DFT results

wurtzite aluminum nitride [No. 186], H<sub>i</sub>-Mg<sub>Al</sub>, charge +1, spin 1/2, about Cs symmetry, nucleus: N with 3 Al at 1.91 Å and 1 Mg at 2.23 Å, with the most spin by DD-PBE0 on HSE06 geometries -> isotropic ¹⁴N hfcc 14.9 MHz, axial part b of the ¹⁴N hyperfine interaction (A∥ = a<sub>iso</sub> + 2b) 29.7 MHz, ¹⁴N NQCC 5.06 MHz, net spin within the atom's Voronoi cell 0.627 electrons